Calculated properties

HfInS2 (R-3m) / PBEsol / electronic density of states near the Fermi level (within about 0.2 eV): 0.397 states/eV per atom / mean Fermi velocity ⟨vF⟩: 6.249 10⁵ m/s / Hill shear modulus: 15.98 GPa / isotropic Young's modulus in the Voigt–Reuss–Hill (VRH) scheme: 42.65 GPa / C11: 102.3 GPa / C12: 29.65 GPa
Al2Ti2O7 (C2/c) / PBEsol / CBM effective mass: 2.43 m₀
TaWCo6 (I4mm) / PBEsol / reflectivity at 589 nm: 65.55 % / index of refraction at 589 nm: 4.746 / optical constant k at λ = 589 nm: 4.700 / index of refraction at 193 nm: 1.041 / optical constant k at λ = 193 nm: 2.456
AuSbO2 (R-3m), -3% biaxial strain in the (0001) plane / SCAN / volume per atom: 16.7 Å3/atom
YCr2Ge2 (I4/mmm), at a pressure of 7.5 GPa / r2SCAN+rVV10 / electronic density of states near the Fermi level (within about 0.2 eV): 0.392 states/eV per atom / largest on-site spin moment: 2.912 μB
C14H22CuN4 (P-1) / PBEsol+SOC / net magnetization: 0.02 μB/atom
Ti5Al4 (P63/mcm) / PBEsol / volume per atom: 15.9 Å3/atom
FeIn4 (Im-3m) / PBEsol+SOC / electronic density of states near the Fermi level (within about 0.2 eV): 0.964 states/eV per atom